Formula & Space group & Case & Method & Remark & Result & experiment \\
\hline
Hf$_{5}$Al$_{2}$C$_{3}$ & #166 & - & DFT (PBEsol) & - & magnetic moment per atom 0.00 μB per atom & - \\
Ag2InGaTe2Se2 & C2 & - & Slack's formula on r²SCAN+rVV10's elastic constants & - & phonon thermal conductivity at room temperature (Slack model) 0.7 W/(m K) & - \\
La3YS6 & R-3 & - & a fit to the RPA's screening (on r²SCAN's bands) & - & screening wave vector 1.23 Å⁻¹ & - \\
W$_{2}$MnB$_{2}$ & #127 & - & r²SCAN+DMFT at 600 K with a fixed double counting, paramagnetic, from the conductivity under 0.5 eV & - & plasma energy ħω_p from σ$_{1}$(ω) below 0.5 eV in dynamical mean-field theory 4.79 eV & - \\
DyWB$_{4}$ & #55 & - & HSE06 hybrid DFT & 4f levels left out & calculated minimum direct band gap 0.53 eV & - \\
rutile manganese(II) fluoride & #136 & - & HSE06 hybrid DFT & - & calculated minimum direct band gap 4.87 eV & band gap = 9.0 eV (rutile) \\
Zr3TaN2 & P4/nmm & - & r2SCAN meta-GGA & - & magnetic moment per atom 0.00 μB per atom & - \\
CsCuScS$_{3}$ & #63 & - & r²SCAN+rVV10 & the magnetic order is undecided & largest local moment 0.25 μ_B; saturation magnetization 0.00 T; energy of the lowest non-ferromagnetic order relative to the ferromagnetic state -3 meV per magnetic atom & - \\
Ti3GaC4 & Pm-3m & - & DFT (PBEsol) & - & bulk modulus 241 GPa & - \\
B3 magnesium selenide & - & - & r2SCAN meta-GGA & - & lattice thermal conductivity κ$_{a}$ at room temperature from r2SCAN BTE calculations 26.86 W/(m K); κ$_{ph}$(300 K) parallel to b from the Peierls–Boltzmann equation at the r²SCAN level 26.86 W/(m K); lattice thermal conductivity along the c axis at room temperature (BTE, r2SCAN) 26.86 W/(m K); κ-weighted median phonon MFP (r2SCAN, BTE, 300 K) 89.1 nm; lattice contribution to the thermal conductivity at room temperature (directional average, single isotope per element, r2SCAN + BTE) 29.81 W/(m K); fractional four-phonon contribution to the inverse lifetime of heat-carrying phonons at room temperature from Boltzmann transport theory at the r2SCAN level 15.8 % & - \\
Ag$_{3}$SbTe$_{3}$ & #148 & temperature: 300, carriers: holes, doping: 19 & r2SCAN meta-GGA & - & μ$_{h}$ (AMSET, 300 K, second-best axis) 70 cm2/V·s; ratio of POP to total scattering rate for holes in the pristine crystal at room temperature 95 %; polar optical phonon scattering rate of holes in the pure crystal at room temperature 55.3 per ps; μ$_{p}$ from AMSET at room temperature and 10¹⁹ holes/cm³ 129 cm2/V·s; p-type conductivity at p = 10¹⁹ cm⁻³ and 300 K (AMSET) 207 S/cm; hole deformation potential 2.8 eV & - \\
Sr$_{2}$Cu$_{3}$Ga$_{5}$ & #72 & - & r2SCAN meta-GGA & - & bulk modulus 70 GPa & - \\